We ran r2SCAN on Na on Ga's site in zinc-blende GaAs (space group F-43m) (charge -2) and found that its distance of the sodium atom from its nominal lattice position is 0.00 Å.
We ran r2SCAN on Si-site Na in 4H-SiC (4H polytype, quasi-cubic (k) Si site, charge -3) and found that its distance of the sodium atom from its nominal lattice position is 0.01 Å.